{"formula": "La6Pt5Au", "sg": "C2/m", "xc": "DFT (r2SCAN)", "interband part of Im ε(ω) at a photon energy of 0.5 eV": 8.0, "interband part of Im ε(ω) at a photon energy of 0.75 eV": 4.6, "interband part of Im ε(ω) at a photon energy of 1 eV": 11, "interband part of Im ε(ω) at a photon energy of 1.25 eV": 25, "interband part of Im ε(ω) at a photon energy of 1.5 eV": 36, "interband part of Im ε(ω) at a photon energy of 2 eV": 16}
{"formula": "LaYPd4Ge2", "sg": "P-6m2", "xc": "DFT (r2SCAN)", "interband part of Im ε(ω) at a photon energy of 3 eV": 8.8, "interband part of Im ε(ω) at a photon energy of 5 eV": 8.4}
{"formula": "ScZn2Al", "sg": "Amm2", "xc": "DFT (r2SCAN)", "interband part of Im ε(ω) at a photon energy of 3 eV": 12, "interband part of Im ε(ω) at a photon energy of 5 eV": 11}
{"formula": "Pd2Pt3In2", "sg": "C2/m", "xc": "DFT (r2SCAN)", "interband part of Im ε(ω) at a photon energy of 0.5 eV": 69, "interband part of Im ε(ω) at a photon energy of 0.75 eV": 37, "interband part of Im ε(ω) at a photon energy of 1 eV": 29, "interband part of Im ε(ω) at a photon energy of 1.25 eV": 25, "interband part of Im ε(ω) at a photon energy of 1.5 eV": 22, "interband part of Im ε(ω) at a photon energy of 2 eV": 16}
{"formula": "SrAl2Si2", "sg": "P63/mmc", "xc": "DFT (r2SCAN)", "interband part of Im ε(ω) at a photon energy of 0.5 eV": 0.20, "interband part of Im ε(ω) at a photon energy of 0.75 eV": 0.45, "interband part of Im ε(ω) at a photon energy of 1 eV": 1.2, "interband part of Im ε(ω) at a photon energy of 1.25 eV": 8.0, "interband part of Im ε(ω) at a photon energy of 1.5 eV": 8.7, "interband part of Im ε(ω) at a photon energy of 2 eV": 7.8}
{"formula": "KLi4Cu3F12", "sg": "Im-3", "xc": "DFT (r2SCAN)", "interband part of Im ε(ω) at a photon energy of 3 eV": 0.12, "interband part of Im ε(ω) at a photon energy of 5 eV": 2.5}
{"formula": "Zr2Pt2Ag", "sg": "P4/mbm", "xc": "DFT (r2SCAN)", "interband part of Im ε(ω) at a photon energy of 0.5 eV": 65, "interband part of Im ε(ω) at a photon energy of 0.75 eV": 47, "interband part of Im ε(ω) at a photon energy of 1 eV": 29, "interband part of Im ε(ω) at a photon energy of 1.25 eV": 23, "interband part of Im ε(ω) at a photon energy of 1.5 eV": 19, "interband part of Im ε(ω) at a photon energy of 2 eV": 15}
{"formula": "FePd2Zn", "sg": "P4/mmm", "xc": "DFT (r2SCAN)", "interband part of Im ε(ω) at a photon energy of 0.5 eV": 34, "interband part of Im ε(ω) at a photon energy of 0.75 eV": 26, "interband part of Im ε(ω) at a photon energy of 1 eV": 24, "interband part of Im ε(ω) at a photon energy of 1.25 eV": 24, "interband part of Im ε(ω) at a photon energy of 1.5 eV": 23, "interband part of Im ε(ω) at a photon energy of 2 eV": 16}
{"formula": "SrNi2Ga2", "sg": "Fddd", "xc": "DFT (r2SCAN)", "interband part of Im ε(ω) at a photon energy of 0.5 eV": 98, "interband part of Im ε(ω) at a photon energy of 0.75 eV": 41, "interband part of Im ε(ω) at a photon energy of 1 eV": 30, "interband part of Im ε(ω) at a photon energy of 1.25 eV": 26, "interband part of Im ε(ω) at a photon energy of 1.5 eV": 18, "interband part of Im ε(ω) at a photon energy of 2 eV": 10}
{"formula": "Mn2VGa", "sg": "P4/mmm", "xc": "DFT (r2SCAN)", "interband part of Im ε(ω) at a photon energy of 0.5 eV": 28, "interband part of Im ε(ω) at a photon energy of 0.75 eV": 28, "interband part of Im ε(ω) at a photon energy of 1 eV": 25, "interband part of Im ε(ω) at a photon energy of 1.25 eV": 21, "interband part of Im ε(ω) at a photon energy of 1.5 eV": 22, "interband part of Im ε(ω) at a photon energy of 2 eV": 20}
{"formula": "Ba8RhPt2In", "sg": "P2/m", "xc": "DFT (r2SCAN)", "interband part of Im ε(ω) at a photon energy of 3 eV": 5.5, "interband part of Im ε(ω) at a photon energy of 5 eV": 3.1}
{"formula": "Y4ScIn2", "sg": "R-3m", "xc": "DFT (r2SCAN)", "interband part of Im ε(ω) at a photon energy of 3 eV": 11, "interband part of Im ε(ω) at a photon energy of 5 eV": 5.9}
{"formula": "Zr2Pd2Cu", "sg": "P4/mbm", "xc": "DFT (r2SCAN)", "interband part of Im ε(ω) at a photon energy of 0.5 eV": 65, "interband part of Im ε(ω) at a photon energy of 0.75 eV": 53, "interband part of Im ε(ω) at a photon energy of 1 eV": 34, "interband part of Im ε(ω) at a photon energy of 1.25 eV": 25, "interband part of Im ε(ω) at a photon energy of 1.5 eV": 20, "interband part of Im ε(ω) at a photon energy of 2 eV": 17}
{"formula": "Pd3Ag", "sg": "I4/mmm", "xc": "DFT (r2SCAN)", "interband part of Im ε(ω) at a photon energy of 3 eV": 10, "interband part of Im ε(ω) at a photon energy of 5 eV": 5.1}
{"formula": "HfTiGa2", "sg": "P4/mmm", "xc": "DFT (r2SCAN)", "interband part of Im ε(ω) at a photon energy of 3 eV": 16, "interband part of Im ε(ω) at a photon energy of 5 eV": 11}
{"formula": "Ru2GaB2", "sg": "I4/mmm", "xc": "DFT (r2SCAN)", "interband part of Im ε(ω) at a photon energy of 0.5 eV": 9.5, "interband part of Im ε(ω) at a photon energy of 0.75 eV": 9.2, "interband part of Im ε(ω) at a photon energy of 1 eV": 4.5, "interband part of Im ε(ω) at a photon energy of 1.25 eV": 3.5, "interband part of Im ε(ω) at a photon energy of 1.5 eV": 4.3, "interband part of Im ε(ω) at a photon energy of 2 eV": 8.4}